Simulation summary

Formula & Symmetry & System & Functional & Remark & Result \\
\hline
AlPd$_2$ & - & slab model of the (001) surface, about 15 Å thick, with Ag for the outermost Pd & r2SCAN & doubtful & density of states within about 0.2 eV of the Fermi level 0.345 states/eV per atom \\
InTi$_3$(110) & Fm$\bar{3}$m & 6.9 Å film & PBEsol & doubtful: the cell's symmetry or starting geometry may have kept it from a lower structure & surface energy 1.77 J/m2 \\
BaTi2Nb2O6 & P4/mmm & neutral O vacancy (3-fold site), 33-atom cell & HSEsol & - & calculated widest gap near the Fermi level 0.287 eV; calculated gap between filled and empty levels 0.287 eV \\
In4GaAsSb4 & I-4m2 & - & r2SCAN & - & calculated band gap 0.00 eV \\